First-principles data

Cu2MnSn (space group Ama2), +0.5% uniaxial strain along [100]; PBEsol (remark: not the ground state); largest Cu–ligand distance in the first coordination shell: 2.925 Å; average Poisson strain: -0.146 %
Cu5NiSn2 (space group Amm2); r²SCAN; largest Cu–ligand distance in the first coordination shell: 2.952 Å